First-principles data

When a Zn atom (neighbours O at 2.01, 2.02, 2.36 and 2.50 Å; H at 1.53 Å; nearest metal Ga at 2.80 Å; 1.53 Å from the defect) at an O vacancy holding two H (charge 0; as two H on metals; the missing O was bonded to 2 In and 1 Ga; nearest metals Ga at 1.9 Å, In at 2.0 Å, In at 2.5 Å, Zn at 3.1 Å and Ga at 3.4 Å) in a-InGaZnO<sub>4</sub> cooled at a rate of 3 × 10¹² K/s is calculated with HSE06 ΔSCF on r2SCAN geometries (remark: not checked against measurements; a learned potential made the glass), the Zn 2p core-level shift (CLS) from the mean Zn binding energy in the pristine film is -0.15 eV.